* single Ir interstitial in silicon-rich amorphous SiN:H with 13% H content, Fermi energy at midgap: HSE06 on r2SCAN geometries (remark: not checked against measurements; the glass is a bond-switching model; no lower charge was tried) energetically favored charge state -1 e
* ZrN (zirconium nitride) (Fm-3m), Cd hopping between interstitial positions: optB86b-vdW on r2SCAN geometries (remark: not checked against measurements) migration energy for three-dimensional diffusion 2.13 eV, solution energy at the highest saddle point, relative to bulk Cd 13.55 eV, energy of the true interstitial relative to the lowest-energy configuration, in which it occupies a host site 1.36 eV, migration barrier for purely interstitial diffusion, without occupying a host lattice site 0.77 eV
* gas-phase formation of WO(SiHCl2)F3 and HF from WOF4 and SiH2Cl2 by silylation: CCSD(T)//ωB97X-D3(BJ) (remark: not checked against measurements) ΔH_r(T = 298 K) 127.5 kJ/mol
* rearranged form of fluorinated monoclinic HfO2(-111), with F, then modified (O replaced by 2 F: 4.6 per nm²), recoil ejection of HfF4 from the surface, whole-group outward normal kick of HfF4 (shared ligands counted), surface bonds 2 Hf-F + 2 F-Hf, Hf depth 1.26 Å below the highest atom, 1.31 nm² cell at 0 K: r2SCAN molecular dynamics (remark: not checked against measurements) outward E_kin of HfF4 after escape (estimate for 4.487 eV recoil) 0.31 eV, outward E_kin of HfF4 after escape (estimate for 5.099 eV recoil) 0.77 eV, outward E_kin of HfF4 after escape (estimate for 8.498 eV recoil) 4.40 eV
* wurtzite ZnO with Mn on 8.33% of the cation sites, stress-free, one quasi-random Zn44Mn4O48 cell, uniform polarization reversal through the layered hexagonal structure: r2SCAN+rVV10 (remark: not checked against measurements; a structure has almost no gap, so the k-mesh may be too coarse) ferroelectric switching barrier 98.9 meV per formula unit, total energy change on polarization reversal with the dopant configuration frozen 0.0 meV per formula unit
* Si-terminated PtSi(011) slab with Zr substituted at one Si site 1.9 Å below the surface, cell edges b₀ < a₀ < c₀: r2SCAN+rVV10 on rescaled rev-vdW-DF2 geometries (remark: the same calculation in rev-vdW-DF2 missed its lab check on pure metals) ΔE_sub (Zr from Zr(s), Si to Si(s)) 0.27 eV, segregation energy E_seg with respect to the same type of site at a depth of 5.1 Å (negative if this site is favoured) -0.01 eV
* MgO (Fm-3m), Al on Mg's site next to B on Mg's site, in its lowest form at each charge: r2SCAN (remark: not checked against measurements) relaxation volume ΔV_rel of the +1 charge state, Fermi energy at the valence band edge -2.1 Å3, defect relaxation volume in charge state +1 at E_F = E_CBM 7.7 Å3
* TiB2 (P6/mmm), dissolved Os, rich limits set by the pure elements or spontaneous vacancies, ignoring other compounds: r2SCAN (remark: this method missed its lab check; may not be converged with the cell's size; this route is in doubt) Q (V_Ti mechanism, equilibrium, Ti-rich, from the most stable site) 10.15 eV, equilibrium activation energy Q for diffusion via Ti vacancies in the B-rich limit, measured from its lowest-energy site 6.79 eV
* a-In-Ga-O (cation ratio In:Ga = 3:1), O atom (of those within 4 Å) whose 1s level changes most at an O vacancy (charge +2): r2SCAN with a full core hole (remark: such values missed their lab check; a learned potential made the glass; some sites aren't minima in HSE06; some sites include a lasting rearrangement of the glass) ⟨E_onset⟩ of the O K edge (mean of 6 sites coordinated to 3 In, σ_abs = 0.25 Mb, broadening 1 eV, aligned to exp. ZnO peak) 531.05 eV, mean O K-edge absorption threshold energy over the 6 sites coordinated to 3 In and 1 Ga (defined at 0.25 Mb, 1 eV broadening, energy axis calibrated on the measured ZnO peak) 531.88 eV, ⟨E_onset⟩ of the O K edge (mean of 8 sites coordinated to 4 In, σ_abs = 0.25 Mb, broadening 1 eV, aligned to exp. ZnO peak) 531.42 eV, spectral center of mass of the oxygen K-edge XAS within 528–548 eV, after 1 eV broadening and alignment to the measured ZnO peak, mean over 35 sites 538.31 eV, lowest O K-edge XAS centroid among 35 sites (528–548 eV window, 1 eV broadening, aligned to the experimental peak of ZnO) 537.72 eV, spectral centre of mass of the O K-edge absorption (528 to 548 eV, 1 eV smearing, calibrated using the measured peak of ZnO, maximum among 35 sites) 539.06 eV
* non-crystalline In–Ga–Zn oxide with [In]:[Ga]:[Zn] = 1:3:2, O atom (bonded to 2 Ga and 2 Zn; to 2 Ga and 1 Zn without the defect; 2.80 Å from the defect) at an O vacancy with one H 3.6 Å away (charge -1; as H on metal; the missing O was bonded to 1 Ga and 3 Zn; the metals nearest to the vacant site are Zn at 1.2 Å, Ga at 1.6 Å, Zn at 2.4 Å, Ga at 3.0 Å and Ga at 3.5 Å): r2SCAN (remark: such values missed their lab check; a learned potential made the glass; metals trap two of the electrons, and in HSE06 such forms are almost never as stable as charge +1) ¹⁷O quadrupole coupling constant (C_Q) -2.94 MHz, electric field gradient asymmetry parameter 0.29
* GaN (P63mc) with Al on 6.25% of the Ga sites (2.7×10²¹ cm⁻³), periodic array of neutral dopants, at the undoped r2SCAN lattice, no spin-orbit coupling: r2SCAN (remark: not checked against measurements) host-band free-carrier count per dopant 0.00
* surface reaction H2O2(ads) → 2 OH(ads) on Ir(111) with CO preadsorbed at a coverage of 7.8 nm⁻², A = 1.03 nm²: harmonic transition-state theory on rev-vdW-DF2 (remark: this method missed its lab check on clean surfaces' barriers; the layer rearranges into a higher form than its reference, and a lower one may exist) log₁₀ of the forward rate constant k_f (s⁻¹) at 200 °C 12.3, log₁₀ of the forward rate constant k_f (s⁻¹) at 300 °C 12.3, log₁₀ of the forward rate constant k_f (s⁻¹) at 400 °C 12.4, log10 of the reverse rate coefficient in s⁻¹ per surface site at 300 °C, for unit coverages of the reacting species -6.5